DFT results

When an O atom (bonded to 2 Ga and 2 Zn; 2.90 Å from the defect) at an O vacancy holding one H (charge +1; as H on metal; the missing O was bonded to 2 Ga and 1 Zn; nearest metals Ga at 1.8 Å, Zn at 1.9 Å, Zn at 2.5 Å, Ga at 3.2 Å and Zn at 3.6 Å) in amorphous oxide of Ga and Zn in the atomic ratio 1:2 is calculated with HSE06 on r²SCAN geometries (remark: such values missed their lab check; a learned potential made the glass; includes a lasting rearrangement of the glass), the ¹⁷O C_Q is -3.07 MHz.
When the Rb–Pd pair (neutral atoms, isolated) (lowest-lying state found, rV(r)/(Z_1Z_2) in atomic units) is calculated with scalar-relativistic r²SCAN (remark: not checked against measurements), the screening function Φ(R = 2.2 Å) is -8.8e-05 and the screening function Φ(R = 2.4 Å) is -0.000135.
When the reaction O-H* + W(NtBu)2(NMe2)2 → O-W(NtBu)2(NMe2)* + HNMe2 (first ligand exchange) on (0001)-oriented α-Al2O3 with a hydroxylated surface, 15.3 bridge-bonded OH per nm² (in-plane supercell area 1.37 nm²) is calculated with ωB97M-V//r²SCAN+rVV10 (remark: r2SCAN+rVV10 missed its lab check on barriers; a lower path may exist), the energy barrier measured from the adsorbed state is 0.91 eV and the apparent activation energy (TS relative to the separated reactants) is -0.17 eV.
When an ordered monolayer of the sulfonic acid C4H10O3S (R-SO3H → RSO3* + H*, R = butyl, H* on a surface anion) on pristine (-111) facet of monoclinic-phase HfO2 (packing density 2.29 molecules/nm², 1 per supercell) is calculated with rev-vdW-DF2 (remark: this kind of calculation missed its lab check; such tilts were far too large), the angle between the chain axis and the surface normal is 77 deg.
When butanethiol adsorbed on OH-functionalized 4H-SiC(0001) with one group on each top-layer Si atom (in-plane cell area 0.98 nm²) is calculated with r²SCAN+rVV10 (remark: not checked against measurements; on the hexagonally stacked one of this polytype's two terraces), the ΔE_ads for the molecularly adsorbed state (negative = stable) is -0.53 eV.
When Cu at the Σ7 (321) symmetric tilt boundary with a [-111] tilt axis in bcc molybdenum (substitutional at Mo site, 2.69 solute atoms/nm²) is calculated with r²SCAN + Landauer transport (remark: this method missed its lab check on pure metals' clean boundaries; may not be converged), the ΔRA relative to the clean boundary is 0.2 fΩ m², the specific resistance (resistance × area) is 0.967 fΩ m², the mean probability of electron backscattering at the interface is 53.5 % and the areal Landauer conductance is 0.5533 ×10¹⁵ S/m².
When the gas-phase dissociative electron attachment e⁻ + InCl2(NEt2) → InCl2⁻ + NEt2 is calculated with B2GP-PLYP-D3(BJ)//ωB97X-D3(BJ) (remark: not checked against measurements), the thermodynamic threshold energy at 0 K is -0.91 eV.
We ran HSE06 ΔSCF on the mean line of the regular O atoms inside the amorphous Al2O3 in a stack of amorphous Al2O3 on ZnO(11-20) (remark: one small model of the interface; includes this model's interface dipole) and found that its O 1s BE shift (reference: mean peak position inside the ZnO) is 0.52 eV.
When N/F co-substituted rutile TiO2 (1 N and 1 F per 8 f.u., each replacing one O) (clamped single-domain crystal at 0 K, lowest-energy atomic arrangement found, optimized at zero stress, space group Cm, referred to ideal rutile axes a ≤ b) is calculated with PBEsol (remark: the same calculation in r2SCAN+rVV10 missed its lab check; the cell is polar, so this may be a frozen ferroelectric's response; undoped rutile TiO2 comes out much too soft), the ⟨εs⟩ is 154, the static εr (E ∥ a) is 113, the static dielectric constant along b is 113 and the static dielectric constant along c is 237.
When the initial uptake of HfCl4 after the inhibitor acetic acid (100 Pa; a full layer wherever it stays) on clean (111) surface of copper in comparison with amorphous SiO2 bearing 4.1 OH per square nanometer (gas-phase precursor at a pressure of 10 Pa) is calculated with transition-state theory on r²SCAN+rVV10 (no better than guessing on published processes) (remark: this method missed its lab check on sticking probabilities; first steps on ideal surfaces, not a film's selectivity; one patch of a glass that a learned potential made; the limits are for a further step that takes 1 s or no time; the slab has a lower form; this approach missed its lab check on selectivity; uptake on Cu(111) is rough; uptake on SiO2 may be too low), the lower limit of the common logarithm of the Cu(111)-to-SiO2 uptake-rate ratio at 150 °C is 0.0 and the upper bound on log10 of the uptake-rate ratio, Cu(111) to SiO2, at 150 °C is 2.5.
We ran transition-state theory on optB88-vdW//r²SCAN+rVV10 on (2,4-dimethylpentadienyl)(ethylcyclopentadienyl)ruthenium adsorbed on a full inhibitor layer of acetic acid (bound by AcOH → C2H3O2* + ½ H2; 5.6 per nm²), less one molecule per cell, on TiN (100), bare (1.78 nm² slab cell, gas phase at 10 Pa) (remark: not checked against measurements; with estimated vibrations) and found that its base-10 logarithm of the equilibrium fractional coverage of the intact adsorbate at 250 °C, without reactions is -1.9.
When a self-supporting film (orientation (100), thickness 0.61 nm) of Al3Sc (Pm-3m) (3-atomic-layer slab, Al termination on both surfaces, ordered N overlayer adsorbed on the upper one at a coverage of 6 atoms/nm²) is calculated with r2SCAN (remark: not checked against measurements), the E_ads per N atom (vs. ½ N2, negative = exothermic, ZPE excluded) is -1.17 eV.
When La/Nb co-substituted HfO2 (monoclinic, P21/c) with cation fractions of 6.25% and 6.25%, respectively (in-plane lattice fixed to the polar phase's (001) plane at -2% biaxial strain, most stable orientation of this phase, one Hf28La2Nb2O64 special quasirandom structure) is calculated with r²SCAN+rVV10, the effective coordination number of lanthanum is 6.6, the mean bond distance of La to its bonded neighbours is 2.324 Å, the effective coordination number of hafnium is 6.6, the mean bond distance of Hf to its bonded neighbours is 2.110 Å, the effective coordination number of niobium is 6.2 and the mean bond distance of Nb to its bonded neighbours is 2.023 Å.
When AlN (P6_3mc) (WZ, uniaxial strain ⊥ (0001), laterally clamped) is calculated with RPBE, the true tensile stress at 16.5% strain is 33.5 GPa and the true tensile stress at 18% strain is 30.7 GPa.
When a free-standing fluorite-type CeO2 (Fm-3m) nanosheet with (110) faces and 4 cation layers (nothing adsorbed on either face) is calculated with r²SCAN+rVV10 (remark: not checked against measurements; the k-mesh can miss a band edge), the depth of the bulk conduction band minimum below the mean vacuum level of the two faces is 3.36 eV.
When an In atom (bonded to 5 O; 3.94 Å from the defect) at an O vacancy (charge 0; the missing O was bonded to 3 In and 1 Ga; nearest metals Ga at 1.6 Å, In at 1.9 Å, In at 2.4 Å, In at 2.5 Å and In at 3.7 Å) in amorphous oxide of In and Ga in the atomic ratio 3:1 is calculated with HSE06 on r²SCAN geometries (remark: such values missed their lab check, which had only other elements; a learned potential made the glass), the nuclear quadrupole interaction constant C_Q(¹¹⁵In) is 360 MHz.